Computed values

When the gas-phase dissociation AlMe2(OiPr) → AlMe2 + OiPr is calculated with r²SCAN-D4//ωB97X-D3(BJ) (remark: not checked against measurements), the bond dissociation energy at 0 K is 4.80 eV.
We ran PBE0-D3(BJ)//ωB97X-D3(BJ) on the gas-phase dissociation AlMe(NMe2)2 → AlMe(NMe2) + NMe2 (remark: not checked against measurements) and found that its bond dissociation energy at 0 K is 3.69 eV.
When the gas-phase dissociation AlHEt2 → AlEt2 + H is calculated with ωB97M-V//ωB97X-D3(BJ) (remark: not checked against measurements), the bond dissociation energy at 0 K is 3.67 eV.
We ran CCSD(T)//ωB97X-D3(BJ) on the gas-phase dissociation NbBr3 → NbBr2 + Br (remark: not checked against measurements) and found that its bond dissociation energy at 0 K is 3.61 eV.
We ran B2GP-PLYP-D3(BJ)//ωB97X-D3(BJ) on the gas-phase dissociation CF3CH2OCF2CHF2 → CHF2CFOCH2CF3 + F (parent molecule: 1,1,2,2-tetrafluoroethyl 2,2,2-trifluoroethyl ether) (remark: not checked against measurements) and found that its bond dissociation energy at 0 K is 5.13 eV.
We ran B2GP-PLYP-D3(BJ)//ωB97X-D3(BJ) on the reaction SiF(NCO)(g) → Si(NCO)(g) + F(g) (remark: not checked against measurements) and found that its bond dissociation energy at 0 K is 6.28 eV.
We ran ωB97M-V//ωB97X-D3(BJ) on the gas-phase dissociation PtCl(CO)2 → PtCl(CO) + CO (remark: not checked against measurements) and found that its bond dissociation energy at 0 K is 0.80 eV.
We ran CCSD(T)//ωB97X-D3(BJ) on the gas-phase dissociation SiMe2(NHSiMe3) → SiMe(NHSiMe3) + CH3 (remark: not checked against measurements) and found that its bond dissociation energy at 0 K is 2.10 eV.
When the gas-phase dissociation COBr → CO + Br is calculated with B2GP-PLYP-D3(BJ)//ωB97X-D3(BJ) (remark: not checked against measurements), the bond dissociation energy at 0 K is -0.08 eV.
We ran ωB97M-V//ωB97X-D3(BJ) on the gas-phase dissociation ZrCl3(OMe) → ZrCl3 + OCH3 (remark: not checked against measurements) and found that its bond dissociation energy at 0 K is 4.94 eV.
We ran ωB97M-V//ωB97X-D3(BJ) on the reaction SnClI(g) → SnCl(g) + I(g) (remark: not checked against measurements) and found that its bond dissociation energy at 0 K is 2.59 eV.
We ran CCSD(T)//ωB97X-D3(BJ) on the gas-phase dissociation AlMeEt → AlMe + C2H5 (remark: not checked against measurements) and found that its bond dissociation energy at 0 K is 1.59 eV.
We ran CCSD(T)//ωB97X-D3(BJ) on the reaction MoOBr(g) → MoO(g) + Br(g) (remark: not checked against measurements; some of this molecule's thresholds have a large triples correction) and found that its bond dissociation energy at 0 K is 4.12 eV.
When the gas-phase dissociation CH2F2 → CH2F + F is calculated with B2GP-PLYP-D3(BJ)//ωB97X-D3(BJ) (remark: not checked against measurements), the bond dissociation energy at 0 K is 5.00 eV.
When the gas-phase dissociation SnMe3(SiH3) → SnMe2(SiH3) + CH3 is calculated with CCSD(T)//ωB97X-D3(BJ) (remark: not checked against measurements), the bond dissociation energy at 0 K is 2.92 eV.
We ran PBE0-D3(BJ)//ωB97X-D3(BJ) on the reaction SiFBrI2(g) → SiBrI2(g) + F(g) (remark: not checked against measurements) and found that its bond dissociation energy at 0 K is 5.95 eV.